Computed values

compound; symmetry; case; method; remark; result
CsKIn2Pb2; #99; neutral K vacancy (VK), 24-atom cell; r2SCAN; doubtful; D(E) averaged from about 0.4 eV below to about 0.4 eV above EF 0.349 states/eV per atom
ZrTa4C3; P63/mmc; Sn substituting for Ta (6-fold site), 12.5% Sn; r²SCAN+rVV10; -; D(E) averaged from about 0.4 eV below to about 0.4 eV above EF 0.486 states/eV per atom
PdPtNi2Si4; Pm; -; PBEsol; -; "D(E) averaged from about 0.4 eV below to about 0.4 eV above EF 0.306 states/eV per atom; arithmetic mean of the Voigt and Reuss shear moduli 79.62 GPa; modulus of elasticity (Hill average) 209.0 GPa; largest normal-mode wavenumber at the simulation cell's Brillouin-zone center 410.0 1/cm; ΔE_mix vs. P21/m PtNiSi2 and P21/m PdNiSi2 0.529 meV atom⁻¹; polycrystalline Poisson's ratio ν (Hill average) 0.313"
ZrWN2; #187; neutral W self-interstitial (W_i), 32-atom cell; HSE06; -; D(E) averaged from about 0.4 eV below to about 0.4 eV above EF 0.297 states/eV per atom
La2Ru3RhGe4; #115; -; LDA; -; D(E) averaged from about 0.4 eV below to about 0.4 eV above EF 0.474 states/eV per atom
Ti2MnIr2NiAl2; #115; Ni-site Pt (PtNi), 1 in 4; vdW-DF-cx; -; D(E) averaged from about 0.4 eV below to about 0.4 eV above EF 0.434 states/eV per atom
Eu₅Bi₃; P6₃/mcm; europium-site scandium (8-fold site), 1 in every 20 substituted; r2SCAN; -; "D(E) averaged from about 0.4 eV below to about 0.4 eV above EF 2.647 states/eV per atom; spin polarization P close to the Fermi level 98.80 %; net μ_spin per cell 138 Bohr magnetons; max. atomic spin moment ms 7.099 Bohr magnetons"
La2PdGe2; C2/m; neutral H interstitial, 30-atom cell; EV93; -; D(E) averaged from about 0.4 eV below to about 0.4 eV above EF 0.564 states/eV per atom
AgCu3In; #2; neutral In vacancy (VIn), 30-atom cell; r²SCAN+SOC; -; D(E) averaged from about 0.4 eV below to about 0.4 eV above EF 0.310 states/eV per atom
coulsonite (FeV2O4); -; Fe-site Au (Au_Fe), 1 in 4; LDA; -; "D(E) averaged from about 0.4 eV below to about 0.4 eV above EF 0.804 states/eV per atom; spin polarization P close to the Fermi level 70.43 %; net μ_spin per cell 1.956 Bohr magnetons; max. atomic spin moment ms 3.309 Bohr magnetons"
Ta2WAl; P4/mmm; neutral Ta-on-W antisite, 32-atom cell; PBEsol; -; D(E) averaged from about 0.4 eV below to about 0.4 eV above EF 0.588 states/eV per atom
L12 TaRh3; -; Ta-site Ru (RuTa), 1 in 8; optB88-vdW; -; D(E) averaged from about 0.4 eV below to about 0.4 eV above EF 0.746 states/eV per atom
WAl5; #182; Al-site As (AsAl) (site 3 of 3), 10% As; PBEsol; -; D(E) averaged from about 0.4 eV below to about 0.4 eV above EF 0.310 states/eV per atom
Ag3GaBi3S8; #166; -; r²SCAN+D3(BJ)+SOC; -; D(E) averaged from about 0.4 eV below to about 0.4 eV above EF 0.266 states/eV per atom
Pt5Zn; #123; Pt-site Ga (GaPt) (site 2 of 3), 1 in 20; r2SCAN; -; D(E) averaged from about 0.4 eV below to about 0.4 eV above EF 0.897 states/eV per atom
Hf3Rh4In; #166; neutral O interstitial defect (O_i), 32-atom cell; PBEsol; -; D(E) averaged from about 0.4 eV below to about 0.4 eV above EF 0.632 states/eV per atom
NiB4; #166; -; HSE06; -; D(E) averaged from about 0.4 eV below to about 0.4 eV above EF 0.103 states/eV per atom
WC-type RuB; -; Ru-site Co (CoRu), 1 in 18; r²SCAN+rVV10; -; D(E) averaged from about 0.4 eV below to about 0.4 eV above EF 0.298 states/eV per atom
ordered Mg1.5Zn1.5La; #160; Zn-site Al (AlZn) (site 1 of 3), 1 in 12; HSE06; -; D(E) averaged from about 0.4 eV below to about 0.4 eV above EF 0.358 states/eV per atom
Yb7Au3; P63mc; Ca substituting for Yb (site 1 of 3), 1 in 28; r2SCAN; doubtful; D(E) averaged from about 0.4 eV below to about 0.4 eV above EF 6.349 states/eV per atom
Cr2Ru; Fd-3m; -; PBEsol; -; D(E) averaged from about 0.4 eV below to about 0.4 eV above EF 0.822 states/eV per atom
Ir5Ni; P4/mmm; -; PBEsol; -; D(E) averaged from about 0.4 eV below to about 0.4 eV above EF 1.105 states/eV per atom
NiMn2Te4; #141; -; AM05; -; "D(E) averaged from about 0.4 eV below to about 0.4 eV above EF 0.689 states/eV per atom; spin polarization P close to the Fermi level -19.09 %; max. atomic spin moment ms 2.908 Bohr magnetons"
Ag15In4Bi; #123; -; OFR2; doubtful; D(E) averaged from about 0.4 eV below to about 0.4 eV above EF 0.319 states/eV per atom